Calculated properties

PET-MAD-S 1.6 (machine-learned potential) gives Ag8Sn3 (space group C2/m) a K0 of 73 GPa.

PBEsol gives a neutral missing Ru atom (14-fold site) in Ru2RhNi2Al5 (space group P4mm) (40-atom cell, from the pure elements) a formation energy E_f of 1.4 eV.